[r²SCAN] Nb3Ni5Sb5 [C2], Nb_i (q = 0) center, 26-atom cell, from the pure elements: formation enthalpy = 1.10 eV